(11-20)-oriented PbCdSeTe surface [R3m], 4.3 Å thin film | rev-vdW-DF2 | E<sub>vac</sub> − E<sub>CBM</sub> 3.50 eV
NiAg<sub>3</sub>, (111) thin film, ≈9 Å thick, Ag → Pt substitution at the outermost Ag sites | DFT-LDA | density of electronic states g(E) within roughly 0.2 eV on either side of the Fermi level 1.277 states/eV per atom | spin polarization ratio near the Fermi energy -55.18 % | largest atomic spin magnetic moment 0.534 μ_B